Simulation summary

We ran DFT-r2SCAN on Li5Ag3Mg4Ge4Te16 [P-4, tetragonal] and found that its D_calc is 4.54 g/cm³, its formation energy ΔEcp relative to the most competing phases is 7 meV per atom and its crystal binding energy relative to isolated atoms is 2.93 eV per atom.

When As2Te3 (P21/c) is measured, the density is 6.1 g/cm³. When As2Te3 (C2/m) is measured, the cohesive energy is 2.64 eV per atom (heats of formation). When As2Te3 [P21/c] is calculated with r2SCAN+rVV10, the D_calc is 5.73 g/cm³, the formation energy ΔEcp relative to the most competing phases is 23 meV per atom and the crystal binding energy relative to isolated atoms is 2.71 eV per atom.

We ran DFT-r2SCAN on Na4Pt2O [I4/mmm, tetragonal] and found that its net magnetization is 0.00 μB per atom.

We ran r2SCANh on LiInSnGeN4 [Pc] and found that its theoretical E_gap is 2.26 eV.